Computed values

r2SCAN0 predicts that C6H8N2O2 [P21/c, no. 14] (under biaxial strain of +2% in the (010) plane, other dimensions fixed) has a calculated direct band gap of 4.259 eV.